First-principles data

bare Si(111), with adatoms and rest atoms (2×2), etch step Br2(g) → 2 Br (each on 1 Si), with the surface's Si-Si and Si-Si and Si-Si parted, and Si-Si formed (Br2 breaking its Br-Br bond), 1.54 nm² cell by r2SCAN+rVV10 -> reaction ZPE change, ΔZPE_rxn (product minus separated reactants) 0.02 eV
NH2/H-terminated AlN(10-10) (one NH2 per surface Al, one H per surface N), reaction N-H* + N-Al(NH2)2* → (N)2Al(NH2)* + NH3 (condensation; following N-H* + AlMe3 → N-AlMe2* + CH4 and then N-AlMe2* + NH3 → N-AlMe(NH2)* + CH4 and then N-AlMe(NH2)* + NH3 → N-Al(NH2)2* + CH4; the grafted Al is bonded to one N and one NH2 of the surface), 0.93 nm² cell by r2SCAN+rVV10 (remark: may be largely strain) -> zero-point correction to the reaction energy to the separated products -0.11 eV
hydroxylated anatase TiO2(001) surface with a terminal OH density of 4.7 nm⁻², reaction O-H* + O-Ti(OMe)3* → (O)2Ti(OMe)2* + MeOH (later ligand exchange; following O-H* + Ti(OMe)4 → O-Ti(OMe)3* + MeOH; the grafted Ti is bonded to one O and one OH of the surface), 1.28 nm² cell by r2SCAN+rVV10 (remark: may be largely strain; other bonds change too) -> zero-point energy correction to the reaction energy to the separated products -0.01 eV
otherwise clean GaSb(110) surface, reaction CH3* → CH2* + H* (decomposition of an adsorbed fragment; the group's H moves to a surface Ga atom that is two bonds from its site, and its C atom bonds to a surface Sb atom that is bonded to its site) at two bonded surface atoms (Ga-CH3 and Sb-H), 1.58 nm² cell by r2SCAN+rVV10 -> zero-point vibrational contribution to the energy of reaction -0.09 eV
Al2O3(0001) (α phase, bare surface), ligand transfer O* + COCl2 → O-COCl* + Cl*, which hands Cl to a top Al atom (originally bonded to 3 O), 1.37 nm² cell by r2SCAN+rVV10 (remark: includes a rearrangement of the surface) -> reaction ZPE change, ΔZPE_rxn (product minus separated reactants) 0.04 eV
SiBCN (amorphous, 8 at% H, model formula Si28B24N54C8H10), reaction B-N + HBr → B-Br + H-N of one molecule with one B-N bond, at one 1.44 Å bond picked as typical, with the attacked B bonded to 2 N and 1 C, and the leaving N to 1 H and 2 B at angles of 104° and 114° to the bond by r2SCAN+rVV10 (remark: the glass is a bond-switching model; this glass's gap and easiest reactions may be those of defects; the molecule splits at another bond first) -> change in zero-point energy on reaction (from the free molecule and the empty glass) 0.15 eV
amorphous La2Hf2O7, reaction Hf-O + HF → Hf-F + H-O of one molecule with one Hf-O bond, at one 2.03 Å bond picked for a low transition state, with the attacked Hf bonded to 6 O, and the leaving O to 1 Hf and 3 La at angles of 87°, 95° and 96° to the bond by r2SCAN+rVV10 (remark: a learned potential made the glass; other bonds change too; the molecule falls apart with no barrier; the attacked bond doesn't fully break; the energy may include a settling of the glass) -> change in zero-point energy on reaction (from the free molecule and the empty glass) 0.11 eV
clean (10-10) facet of GaN, etch step F2(g) → 2 F (each on 1 Ga) (F2 breaking its F-F bond), 0.99 nm² cell by r2SCAN+rVV10 -> ΔE_ZPE for forming the product from the separated reactants 0.03 eV
SrO-terminated tetragonal SrTiO3(001), hydroxylated with 3.3 μ2-OH (Sr–OH–Sr) and 3.3 lattice OH nm⁻², etch step *Ti + *OH + HF(g) + HF(g) → *Ti-F + HF(g) + H2O(g) (HF turning OH into H2O, with a second HF as the proton's relay, with its F going to Ti), 1.21 nm² cell by r2SCAN+rVV10 (remark: the surface is metastable, as it has a lower form) -> ZPE correction to the reaction energy (separated reactants → separated products) 0.00 eV
fluorinated monoclinic ZrO2(001), with 7.5 bridging F per nm², etch step *ZrF2 + HCl(g) → *ZrF2-Cl + H (on 1 O) (HCl splitting its H-Cl bond), 1.07 nm² cell by r2SCAN+rVV10 -> ΔE_ZPE for forming the product from the separated reactants 0.14 eV
H/Ge(100)-(2×1) with H-Ge-Ge-H dimers, etch step (*Ge)GeBr3 → *GeBr + GeBr2(g) (GeBr2 leaving; once the site has reacted with 2 HBr), 1.28 nm² cell by r2SCAN+rVV10 (remark: may include the relief of strain in an etched pit) -> zero-point correction to the reaction energy to the separated products -0.03 eV
β-phase Si3N4(0001) at coverages of 6.0 NH2 nm⁻² and 6.0 NH nm⁻², reaction N-SiHCl2* + H → N-SiCl2* + H2 (hydrogen abstraction by a radical; following N-H* + SiHCl3 → N-SiHCl2* + HCl; the grafted Si is bonded to one NH of the surface), 1.50 nm² cell by r2SCAN+rVV10 -> ZPE correction to the reaction energy from separated reactants to separated products 0.02 eV